| compound | space group | method | Hill-averaged shear modulus GH [GPa] | Young's modulus E in the Hill approximation [GPa] | polycrystalline Poisson's ratio ν (Hill average) | longitudinal sound velocity vl (polycrystalline) [km/s] | shear sound speed (polycrystalline) [km/s] |
|---|---|---|---|---|---|---|---|
| iron arsenide (FeAs2) | Pnnm | GGA-PBEsol | 122.8 | 293.4 | 0.194 | 6.466 | 3.983 |